Calculated properties

We ran SevenNet-l3i5 (machine-learned potential) on La2Se6Tl3Y (C2/m) and found that its formation energy is -1.44 eV/atom.
When AuIn6Pd3Pt2 (Immm) is calculated with PET-OMat-S (machine-learned potential), the isotropic aggregate VS is 1.457 km s⁻¹ and the Debye temperature from elastic wave velocities is 185.2 K.